| formula | space group | system | observed | functional | remark | result |
|---|---|---|---|---|---|---|
| VMoPd | P4/nmm | - | - | vdW-DF3-opt2 | - | mean density of states in a window of roughly ±0.2 eV centred on E_F 0.959 states/eV per atom |
| cadmium selenide | P42/mnm | sheared by +2.4% between the [110] and [001] axes | unstrained CdSe (P63mc): band gap 1.73 eV (bulk) | PBEsol | - | calculated smallest valence-to-conduction band gap at the same k-point 0.628 eV |
| Ru2CuAl | Fm-3m | - | - | r2SCAN | - | heat of formation -0.1 eV atom⁻¹ |
| Cu4ZnGe2 | P4/mmm | - | - | HSE03+SOC | - | calculated band gap E_g 0.0 eV |
| Be2Si2P3As | C2 | - | - | LDA | - | electron effective mass 0.31 m_0 |
| LiAgCaPbBr6 | R3 | - | - | MACE-MPA-0 (machine-learned potential) | - | bulk modulus B_0 23 GPa |
| ScZnAlO4 | R3m | - | - | PBEsol | - | Voigt–Reuss–Hill shear modulus 70.51 GPa; VRH Young's modulus 187.7 GPa; elastic stiffness c11 284.4 GPa; elastic stiffness c12 138.3 GPa; elastic stiffness c13 130.1 GPa |
| antiperovskite Mg3NAs | - | - | - | PBEsol | - | Poisson's ratio (Voigt–Reuss–Hill average) 0.178; polycrystalline longitudinal elastic wave velocity v_l 7.307 km s⁻¹; speed of sound (shear waves, polycrystal) 4.574 km s⁻¹; Debye temperature from elastic constants 610.0 K |
| SrPd2GaP | I4mm | - | - | r2SCAN-L | - | calculated band gap E_g 0.0 eV |
| PNSe | I212121 | - | - | AFQMC | - | crystal binding energy relative to isolated atoms 3.658 eV atom⁻¹ |
| SrCaLa4In2N2 | I4/mmm | uniaxial strain ε = +2.4% along [110] | - | r2SCAN | - | average transverse strain -0.567 % |
| HfSnO4 | I-4m2 | - | - | revTPSS | - | calculated smallest valence-to-conduction band gap at the same k-point 3.693 eV |
| TaReSi | P-62m | - | - | PBEsol | - | mean density of states in a window of roughly ±0.2 eV centred on E_F 0.664 states/eV per atom |
| Ba4SiGeS4Se4 | Pm | uniaxial strain ε = -0.75% along [010] | - | r2SCAN | - | calculated smallest valence-to-conduction band gap at the same k-point 2.579 eV |
| magnesium gallium selenide | P-42m | - | - | PBEsol | doubtful | static k value 10 |
| In2BP3 | I-4m2 | - | - | r2SCAN | doubtful: it includes the strain energy of another functional's geometry | heat of formation 0.0 eV atom⁻¹ |